First-principles data

- orthorhombic TiSCl (space group Pmmn): HSE06+D3 volume 20 Å^3/atom
- Sn2(SO4)F2 (space group P2): r²SCAN+rVV10 volume 15 Å^3/atom